DFT results

PET-OMAD-S (machine-learned potential) run on tetragonal Li₂PdH₄ [I4/mmm] (remark: without LO-TO splitting) finished: highest optical phonon frequency at Γ = 1898 cm^-1
DFT-LDA run on AgGaTe2 [I-42d] (remark: without LO-TO splitting) finished: highest optical phonon frequency at Γ = 209 cm^-1